Computed values

When an O atom (bonded to 2 In, 1 Ga and 1 Zn at 1.82 to 2.40 Å) in amorphous indium gallium zinc oxide with an atomic ratio of In:Ga:Zn = 2:1:2 (defect-free, quenched sample 1) is calculated with r2SCAN with semicore states (remark: such values missed their lab check; a learned potential made the glass), the ¹⁷O C_Q is 3.35 MHz.

We ran HSE06 on r2SCAN geometries on an O atom (bonded to 1 In and 2 Ga; 2.95 Å from the defect) at interstitial H (charge +1; as a hydroxyl; nearest metals Zn at 2.6 Å, In at 2.6 Å, In at 2.8 Å, Zn at 2.8 Å and Ga at 3.0 Å) in amorphous In-Ga-Zn oxide (In:Ga:Zn = 1:1:2) (remark: such values missed their lab check; a learned potential made the glass) and found that its ¹⁷O C_Q is 5.28 MHz.

When an O atom (bonded to 3 In and 1 Zn; 3.32 Å from the defect) at an O vacancy holding one H (charge +1; as H on metal; the missing O was bonded to 2 In and 1 Zn; nearest metals Zn at 2.1 Å, In at 2.1 Å, In at 2.1 Å, Ga at 3.0 Å and Zn at 3.5 Å) in amorphous InGaZnO4 (cooled at 3 K/ps) is calculated with HSE06 on r2SCAN geometries (remark: such values missed their lab check; a learned potential made the glass), the ¹⁷O C_Q is -2.75 MHz.

When an O atom (neighbours Zn at 1.86 Å (which has 4 O), Zn at 1.87 Å (3 O), Zn at 1.95 Å (4 O); 2.81 Å from the defect) at an O vacancy holding two H (charge 0; as two H on metals; the missing O was bonded to 4 Zn; nearest metals Zn at 1.7 Å, Zn at 1.8 Å, Zn at 2.8 Å, Zn at 2.9 Å and Zn at 3.7 Å) in amorphous Ga-Zn oxide (Ga:Zn = 1:5) is calculated with HSE06 on r2SCAN geometries (remark: such values missed their lab check; a learned potential made the glass), the ¹⁷O C_Q is 4.15 MHz and the asymmetry ηQ of the quadrupole coupling tensor is 0.59.

We ran LAK on r2SCAN geometries on an O atom (bonded to 2 In and 2 Zn; 3.06 Å from the defect) at an O vacancy holding one H (charge -1; as H on metal; the missing O was bonded to 1 In, 2 Ga and 1 Zn; nearest metals Zn at 1.8 Å, In at 2.2 Å, Ga at 2.4 Å, Ga at 3.1 Å and Zn at 3.4 Å) in amorphous indium gallium zinc oxide with an atomic ratio of In:Ga:Zn = 1:2:1 (remark: such values missed their lab check; a learned potential made the glass; it may ionize in a larger cell; metals trap two of the electrons, and in HSE06 such forms are almost never as stable as charge +1) and found that its ¹⁷O C_Q is -1.57 MHz.

When an O atom (bonded to 3 In; 3.95 Å from the defect) at an O vacancy (charge 0; the missing O was bonded to 2 In and 1 Ga; nearest metals Ga at 1.6 Å, In at 1.9 Å, In at 2.6 Å, In at 3.5 Å and In at 3.7 Å) in amorphous indium gallium zinc oxide with an atomic ratio of In:Ga:Zn = 3:1:1 is calculated with DFT (r2SCAN) (remark: such values missed their lab check; a learned potential made the glass; it may ionize in a larger cell), the ¹⁷O C_Q is -3.13 MHz and the asymmetry ηQ of the quadrupole coupling tensor is 0.46.

We ran HSE06 on r2SCAN geometries on an O atom (bonded to 1 In and 2 Ga; 2.40 Å from the defect) at interstitial H (charge -1; as a hydroxyl; nearest metals Zn at 2.3 Å, Zn at 2.6 Å, Zn at 2.6 Å, In at 2.7 Å and Ga at 3.0 Å) in amorphous indium gallium zinc oxide with an atomic ratio of In:Ga:Zn = 5:1:3 (remark: such values missed their lab check; a learned potential made the glass; it may ionize in a larger cell; metals trap two of the electrons, and in HSE06 such forms are almost never as stable as charge +1) and found that its ¹⁷O C_Q is 5.36 MHz.

We ran HSE06 on r2SCAN geometries on an O atom (bonded to 1 In, 2 Ga and 1 Zn at 1.82 to 2.26 Å) in amorphous indium gallium zinc oxide with an atomic ratio of In:Ga:Zn = 3:1:2 (defect-free, quenched sample 2) (remark: such values missed their lab check; a learned potential made the glass) and found that its ¹⁷O C_Q is -3.04 MHz.

When an O atom (bonded to 2 Ga and 1 Zn; 2.14 Å from the defect) at an O vacancy (charge +2; the missing O was bonded to 3 Ga; nearest metals Ga at 2.3 Å, Ga at 2.3 Å, Ga at 2.6 Å, Ga at 2.8 Å and Ga at 3.5 Å) in amorphous oxide of Ga and Zn in the atomic ratio 5:1 is calculated with DFT (r2SCAN) (remark: such values missed their lab check; a learned potential made the glass), the ¹⁷O C_Q is 4.85 MHz and the asymmetry ηQ of the quadrupole coupling tensor is 0.80.

We ran HSE06 on r2SCAN geometries on an O atom (bonded to 1 In, 1 Ga and 1 Zn; 3.86 Å from the defect) at interstitial H (charge +1; as a hydroxyl; nearest metals Zn at 2.4 Å, In at 2.4 Å, Zn at 2.5 Å, Zn at 2.7 Å and Zn at 2.7 Å) in amorphous indium gallium zinc oxide with an atomic ratio of In:Ga:Zn = 1:3:2 (remark: such values missed their lab check; a learned potential made the glass) and found that its ¹⁷O C_Q is 5.62 MHz.

We ran HSE06 on r2SCAN geometries on an O atom (bonded to 3 In and 1 Zn; 3.11 Å from the defect) at an O vacancy (charge +2; the missing O was bonded to 4 In; nearest metals In at 2.1 Å, In at 2.2 Å, In at 2.4 Å, In at 2.8 Å and In at 3.6 Å) in amorphous oxide of In and Zn in the atomic ratio 5:1 (remark: such values missed their lab check; a learned potential made the glass) and found that its ¹⁷O C_Q is 4.88 MHz.

When an O atom (neighbours In at 2.01 Å (which has 5 O), In at 2.12 Å (4 O), In at 2.15 Å (6 O); 3.02 Å from the defect) at an O vacancy (charge 0; the missing O was bonded to 3 In and 1 Ga; nearest metals In at 1.8 Å, Ga at 1.9 Å, In at 2.6 Å, In at 3.4 Å and In at 3.6 Å) in amorphous indium gallium zinc oxide with an atomic ratio of In:Ga:Zn = 2:1:1 is calculated with DFT (r2SCAN) (remark: such values missed their lab check; a learned potential made the glass), the ¹⁷O C_Q is 4.51 MHz and the asymmetry ηQ of the quadrupole coupling tensor is 0.41.